DFT results

With r2SCAN+rVV10, we obtain for C8H12FeN2O4S in #26 an energy of formation of -0.42 eV per atom.

With r²SCAN, we obtain for NbSnSb in Fmmm a states at the Fermi level of 0.31 per eV per atom.

With HSE, we obtain for LaCuMgFeO6 in #7 a sizes of the largest moments within atomic spheres (Fe) of 3.26 μB.

Calculations on RhIrGa2 in #123 with r²SCAN yield an electrons per atom (filled shells, Rh 4d) of 8.4, a band centre from the Fermi level (filled shells, Rh 4d) of -3.31 eV, an electrons per atom (filled shells, Ir 5d) of 8.1, a band centre from the Fermi level (filled shells, Ir 5d) of -3.70 eV, an electrons per atom (filled shells, Ga 4s) of 1.0 and a band centre from the Fermi level (filled shells, Ga 4s) of -8.57 eV.